{"formula": "HfO2/SiO2 on Si(110)", "case": "O vacancy (charge +2; 0.9 Å into the amorphous HfO2 from the SiO2/HfO2 interface nearest the channel's upper face; nearest its centre are Hf at 2.1 Å, O at 2.1 Å and O at 2.1 Å) in a stack", "xc": "PBEsol on HSE06 geometries", "remark": "atoms' shifts narrowly missed their lab check; one small model of the interface; includes a wider rearrangement of the stack", "change in initial-state O 1s binding energy caused by the defect at one atom 2.7 Å from its centre [eV]": 0.85, "change in initial-state Hf 4f binding energy caused by the defect at one atom 2.8 Å from its centre [eV]": 0.23, "defect-induced ΔEB(O 1s) (initial state, one atom 3.0 Å from the defect center, lower of 2 distinct values there) [eV]": 0.12, "defect-induced initial-state O 1s binding-energy shift for one atom 3.0 Å from the defect center (higher-valued of 2 site types at that distance) [eV]": 0.69, "change in initial-state Hf 4f binding energy caused by the defect at one atom 3.3 Å from its centre [eV]": 0.08, "change in initial-state O 1s binding energy caused by the defect at one atom 3.4 Å from its centre [eV]": 0.10}
{"formula": "a-HfO₂-coated a-SiO₂", "case": "interstitial H (charge +1; 0.9 Å into the amorphous SiO2 from the interface; nearest its centre are H at 0.0 Å, O at 1.0 Å and O at 1.7 Å) in a stack", "xc": "PBEsol on HSE06 geometries", "remark": "atoms' shifts narrowly missed their lab check; one small model of the interface", "change in initial-state O 1s binding energy caused by the defect at one atom 1.0 Å from its centre [eV]": 2.15, "change in initial-state O 1s binding energy caused by the defect at one atom 1.7 Å from its centre [eV]": 0.88, "change in initial-state Si 2p binding energy caused by the defect at one atom 2.2 Å from its centre [eV]": 0.93, "change in initial-state Si 2p binding energy caused by the defect at one atom 2.6 Å from its centre [eV]": 0.37, "change in initial-state O 1s binding energy caused by the defect at one atom 2.8 Å from its centre [eV]": 0.27, "defect-induced ΔEB(O 1s) (initial state, one atom 2.9 Å from the defect center, lower of 2 distinct values there) [eV]": 0.32}